formula, symmetry, case, theory, remark, result, experiment
(101̄1) hexagonal germanium oxide surface, -, 3.4 Å film, AM05, -, theoretical band gap 0.48 eV, "bulk GeO2 (hexagonal, quartz type, P3121): band gap = 6.6 eV"
cubic MnRhNiAl, "F4̄3m, cubic", -, DFT-PBEsol, -, largest spin moment on one atom 3.431 μB, -
(112̄0) trigonal HfZr₂SiC₄ surface, "P3m1, trigonal", 3.4 Å film, DFT-PBEsol, -, ionization energy 3.82 eV, -
tetragonal Mg₂Rh₅CoB₂, "P4/mbm, tetragonal", "copper substituting for magnesium (Cu_Mg), 1 in 8", DFT-r2SCAN, -, density of states within about 0.4 eV of the Fermi level 0.434 states/eV per atom; spin polarisation near the Fermi level -24.04 %; net spin moment of the cell 12.71 μB; largest spin moment on one atom 2.338 μB, -
tetragonal Na₂CdTiO₄, "I4̄, tetragonal", -, DFT-HSE06, -, volume 15.1 Å³/atom, -
hexagonal Yb₂Ni₁₂As₇, "P6̄, hexagonal", -, HSEsol, -, density of states within about 0.4 eV of the Fermi level 0.414 states/eV per atom, -
(0 1 0) monoclinic InGa₄P₄As surface, "Cm, monoclinic", 7.9 Å film, DFT-HSE06, -, electron affinity 3.84 eV, -
tetragonal Ca₄PbTe₅, "I4/mmm, tetragonal", -, PET-MAD-S 1.6 (machine-learned potential), without LO-TO splitting, highest zone-center phonon frequency 190 cm-1, -
monoclinic AuAg₅Zn₆, "C2/m, monoclinic", -, DFT-PBEsol, -, formation energy -0.10 eV/atom, -
IrCo, Pnma, "(100) surface, 9.1 Å film", DFT-r2SCAN, -, net magnetic moment 1.24 μB/atom, -
Co2Pt6Ni, Fmmm, "(010) surface, 22.5 Å film", DFT-PBEsol, -, work function 5.55 eV, -
(1 0 0) tetragonal Hf₄NbC₅ surface, "I4/m, tetragonal", 3.6 Å film, DFT-PBEsol, -, surface energy 2.92 J/m2, -
monoclinic CaSn₂Br₆, "C2/m, monoclinic", "2D form, 3 layers", DFT (LDA), -, electron affinity 4.40 eV, -
rhombohedral ordered Si₀.₅Ge₀.₂₅Sn₀.₂₅, "R3̄m, rhombohedral", "boron substituting for silicon (B_Si) (next to 3 Ge and 1 Sn), 1 in 16", MACE-MPA-0 (machine-learned potential), -, substitution energy 1.47 eV, -
orthorhombic Mg₃MnO₄, "Cmmm, orthorhombic", "aluminum substituting for manganese (Al_Mn), 1 in 8", r2SCAN+rVV10, -, substitution energy 0.28 eV, -
tetragonal KFeFCl₂, "P4/mmm, tetragonal", "oxygen substituting for fluorine (O_F), 1 in 6", DFT-HSE06, -, theoretical gap between filled and empty levels 1.361 eV; net spin moment of the cell 1 μB; largest spin moment on one atom 3.786 μB, -
monoclinic ordered InAs₀.₄Sb₀.₆, "C2/m, monoclinic", -, MACE-MPA-0 (machine-learned potential), -, formation energy -0.01 eV/atom, -
BaSr2Ag3O6, C2/m, -, r2SCAN+rVV10, doubtful: it includes the strain energy of another functional's geometry, formation energy -1.74 eV/atom, -
SrPd2InSn, P4/nmm, -, vdW-DF-C09, -, density of states within about 0.2 eV of the Fermi level 0.557 states/eV per atom, -
(1 0 0) tetragonal TbAgTe₂ surface, "P4̄2₁m, tetragonal", 6.9 Å film, HISS, not the ground state, ionization energy 6.04 eV, -
monoclinic Ag₄ZnIn₂, "C2/m, monoclinic", -, BEEF-vdW, -, density of states within about 0.2 eV of the Fermi level 0.329 states/eV per atom, -
tetragonal ordered ZnTe₀.₅S₀.₅, "P4̄m2, tetragonal", -, r2SCAN+rVV10, -, volume 23.6 Å³/atom, -
SrCuTeO6, P312, "neutral Li interstitial, 27-atom cell", HISS, -, net spin moment of the cell 4 μB, -
triclinic NbWS₄, "P1, triclinic", "neutral tungsten vacancy defect (Vac_W), 36-atom cell, from the pure elements", r2SCAN+D3(BJ), -, formation energy 6.20 eV, -
tetragonal MgRh₂PtB, "P4/mmm, tetragonal", "neutral rhodium vacancy defect (Vac_Rh), 30-atom cell", optB88-vdW, -, density of states within about 0.4 eV of the Fermi level 0.630 states/eV per atom, -
(112̄0) rhombohedral Zr₃N₂ surface, "R3m, rhombohedral", 6.4 Å film, HISS, -, work function 3.37 eV, -
tetragonal UCoAs₂, "P4/nmm, tetragonal", "neutral interstitial nitrogen (Nᵢ), 32-atom cell, from the pure elements", MACE-MPA-0 (machine-learned potential), -, formation energy 0.62 eV, -
(1 0 0) monoclinic ZrHgS₂ surface, "C2/c, monoclinic", 6.2 Å film, HISS, doubtful: it includes the strain energy of another functional's geometry, surface energy 0.43 J/m2, -
(1 0 0) tetragonal CsNa₂CuS₂ surface, "I4/mmm, tetragonal", 7.4 Å film, DFT-HSE06, "doubtful: the cells may differ in a second way, such as a distortion that only some of them made, so their differences needn't come from the stated change", electron affinity 1.97 eV, -
rhombohedral In₂Ga₂Al₃N₇, "R3m, rhombohedral", "neutral aluminum vacancy defect (Vac_Al) (site 1 of 3), 42-atom cell", r2SCAN+rVV10, -, net spin moment of the cell 3 μB; largest spin moment on one atom 0.603 μB, -
tetragonal BaCoSi, "P4/nmm, tetragonal", "neutral barium vacancy defect (Vac_Ba), 24-atom cell", DFT-r2SCAN, doubtful, net spin moment of the cell 2.849 μB, -
cubic ordered Mg₀.₇₅Zn₀.₂₅Se, "P4̄3m, cubic", "antimony substituting for selenium (Sb_Se), 1 in 16", SevenNet-0 (machine-learned potential), -, substitution energy 2.15 eV, -